DFT results

- Σ3 (110)/(114) [1-10] asymmetric tilt GB in bcc W: r2SCAN (remark: not checked against measurements) ideal fracture energy referenced to plain, relaxed crystal surfaces 5.42 J/m^2, Griffith work of fracture of the perfect crystal on the boundary planes 7.58 J/m^2
- Au (fcc) Σ=3 asymmetric tilt boundary, GB planes (441)/(225), rotation axis [1-10]: r2SCAN (remark: not checked against measurements) ideal fracture energy referenced to plain, relaxed crystal surfaces 1.93 J/m^2, Griffith work of fracture of the perfect crystal on the boundary planes 2.08 J/m^2
- Σ67 (337)[1-10] symmetric tilt grain boundary in rock-salt TiN: r2SCAN (remark: not checked against measurements) ideal fracture energy referenced to plain, relaxed crystal surfaces 3.05 J/m^2, Griffith work of fracture of the perfect crystal on the boundary planes 5.74 J/m^2
- Σ5 (001) twist grain boundary in fcc Ag: r2SCAN (remark: not checked against measurements) ideal fracture energy referenced to plain, relaxed crystal surfaces 1.54 J/m^2, Griffith work of fracture of the perfect crystal on the boundary planes 1.99 J/m^2
- Σ59 (553)[1-10] symmetric tilt grain boundary in rock-salt TaC: r2SCAN (remark: not checked against measurements) ideal fracture energy referenced to plain, relaxed crystal surfaces 5.32 J/m^2, Griffith work of fracture of the perfect crystal on the boundary planes 7.50 J/m^2
- m-HfO2 (211) twin boundary: r2SCAN (remark: not checked against measurements; may depend on the cell's size) ideal fracture energy referenced to plain, relaxed crystal surfaces 2.67 J/m^2
- the Σ17 (410)[001] symmetric tilt grain boundary in rutile TiO2: r2SCAN (remark: not checked against measurements; may depend on the cell's size) ideal fracture energy referenced to plain, relaxed crystal surfaces 1.25 J/m^2
- the Σ13 (510)[001] symmetric tilt grain boundary in bcc Ta: r2SCAN (remark: not checked against measurements) ideal fracture energy referenced to plain, relaxed crystal surfaces 4.16 J/m^2, Griffith work of fracture of the perfect crystal on the boundary planes 5.55 J/m^2
- Σ77 (8-23)[11-2] symmetric tilt grain boundary in fcc Al: r2SCAN (remark: not checked against measurements) ideal fracture energy referenced to plain, relaxed crystal surfaces 1.67 J/m^2, Griffith work of fracture of the perfect crystal on the boundary planes 2.25 J/m^2
- Σ85 (760)[001] symmetric tilt grain boundary in fcc Rh: r2SCAN (remark: not checked against measurements; a lower structure may exist; may depend on the cell's size) ideal fracture energy referenced to plain, relaxed crystal surfaces 4.29 J/m^2
- Σ31 (651)[-111] symmetric tilt grain boundary in bcc Fe: r2SCAN (remark: not checked against measurements; r2SCAN probably overstates its magnetism; may depend on the cell's size) ideal fracture energy referenced to plain, relaxed crystal surfaces 4.08 J/m^2
- m-ZrO2 (-201) twin boundary: r2SCAN (remark: not checked against measurements) ideal fracture energy referenced to plain, relaxed crystal surfaces 1.84 J/m^2, Griffith work of fracture of the perfect crystal on the boundary planes 3.31 J/m^2
- Σ13 (31-40) twin boundary in WC-type MoP: r2SCAN (remark: not checked against measurements) ideal fracture energy referenced to plain, relaxed crystal surfaces 3.69 J/m^2, Griffith work of fracture of the perfect crystal on the boundary planes 4.93 J/m^2
- Σ13 (431)[-111] symmetric tilt grain boundary in diamond-cubic Ge: r2SCAN (remark: not checked against measurements) ideal fracture energy referenced to plain, relaxed crystal surfaces 1.86 J/m^2, Griffith work of fracture of the perfect crystal on the boundary planes 2.37 J/m^2
- Σ25 (430)[001] symmetric tilt grain boundary in rock-salt ZrN: r2SCAN (remark: not checked against measurements; may depend on the cell's size) ideal fracture energy referenced to plain, relaxed crystal surfaces 3.28 J/m^2
- the Σ21 (4-21)[11-2] symmetric tilt grain boundary in bcc Nb: r2SCAN (remark: not checked against measurements) ideal fracture energy referenced to plain, relaxed crystal surfaces 3.73 J/m^2, Griffith work of fracture of the perfect crystal on the boundary planes 4.93 J/m^2
- Σ51 (551)[1-10] symmetric tilt grain boundary in rock-salt TiC: r2SCAN (remark: not checked against measurements) ideal fracture energy referenced to plain, relaxed crystal surfaces 6.67 J/m^2, Griffith work of fracture of the perfect crystal on the boundary planes 8.52 J/m^2
- symmetric [1-210] tilt GB on the (20-25) plane in hcp Zr: r2SCAN (remark: not checked against measurements; r2SCAN puts another bulk phase lower; may depend on the cell's size) ideal fracture energy referenced to plain, relaxed crystal surfaces 3.15 J/m^2
- (20-21)[1-210] symmetric tilt grain boundary in AlB2-type TiB2: r2SCAN (remark: not checked against measurements) ideal fracture energy referenced to plain, relaxed crystal surfaces 5.60 J/m^2, Griffith work of fracture of the perfect crystal on the boundary planes 8.02 J/m^2
- Σ27 (115)[1-10] symmetric tilt grain boundary in rock-salt HfN: r2SCAN (remark: not checked against measurements) ideal fracture energy referenced to plain, relaxed crystal surfaces 2.31 J/m^2, Griffith work of fracture of the perfect crystal on the boundary planes 4.06 J/m^2
- Σ11 (113)[1-10] symmetric tilt grain boundary in rock-salt MgO: r2SCAN (remark: not checked against measurements) ideal fracture energy referenced to plain, relaxed crystal surfaces 4.25 J/m^2, Griffith work of fracture of the perfect crystal on the boundary planes 6.98 J/m^2
- symmetric [1-100] tilt GB on the (22-49) plane in hcp Ru: r2SCAN (remark: not checked against measurements) ideal fracture energy referenced to plain, relaxed crystal surfaces 4.76 J/m^2, Griffith work of fracture of the perfect crystal on the boundary planes 6.97 J/m^2
- the (11-22)[1-100] symmetric tilt grain boundary in hcp Os: r2SCAN (remark: not checked against measurements) ideal fracture energy referenced to plain, relaxed crystal surfaces 7.25 J/m^2, Griffith work of fracture of the perfect crystal on the boundary planes 8.14 J/m^2
- Σ59 (553)[1-10] symmetric tilt grain boundary in diamond-cubic Si: r2SCAN (remark: not checked against measurements; may depend on the cell's size) ideal fracture energy referenced to plain, relaxed crystal surfaces 2.91 J/m^2